Simulation summary

formula, space group, case, theory, remark, result
Ga3AlSb4, Cm, "(010) surface, 8.7 Å film", PBEsol, -, conduction band minimum below the vacuum level 4.1 eV
SeTeW, P6₃mc, "2D form, layer count 1", LDA, doubtful, conduction band minimum below the vacuum level 4.1 eV
GeSi₂Sn, R3m, "aluminum substitutional on silicon (next to 1 Ge and 3 Sn), 1 in every 14 substituted", r²SCAN, -, substitution energy 0.5 eV
Ir₃SeTe₅, Cm, -, r²SCAN, -, "near-Fermi-level density of states (DOS, window half-width ≈ 0.4 eV) 0.209 states/eV per atom; IrTe₂–IrSe₂ mixing energy (C2/m endmembers as reference) -4.956 meV per atom"
thortveitite (Sc2Si2O7), C2/m, "(110) surface, 10.2 Å film", SevenNet-0+D3(BJ) (machine-learned potential), -, specific surface energy 1.1 J m⁻²
Fe2P-type GePt₂, P6̄2m, -, PBEsol, -, "near-Fermi-level density of states (DOS, window half-width ≈ 0.4 eV) 0.235 states/eV per atom"
S₂W, P6₃/mmc, "phosphorus substitutional on sulfur, 1 in every 16 substituted", PET-OMat-S+D3(BJ) (machine-learned potential), -, substitution energy 1.5 eV
Al₄AsP₃(112̄0) surface, R3m, 7.9 Å slab, PBE, -, ⟨dNN⟩ 2.361 angstrom; extent of the slab's atomic coordinates along the surface normal 6.642 angstrom; minimum atomic pair distance r_min 2.334 angstrom
HgMgSeTe, R3m, "phosphorus substitutional on selenium, 1 in every 7 substituted", r2SCAN+SOC, doubtful: it includes the strain energy of another functional's geometry, substitution energy 1.9 eV
AuBiCuSn(112̄0) surface, P3m1, 8.9 Å slab, PET-MAD-S 1.6 (machine-learned potential), -, specific surface energy 0.7 J m⁻²
AgCu2AuSn2, I4mm, -, PET-OMAD-S (machine-learned potential), -, formation enthalpy -0.1 eV/atom
NiCo2SiGe, P3m1, "(11-20) surface, 3.8 Å film", PBEsol, -, work function φ 4.8 eV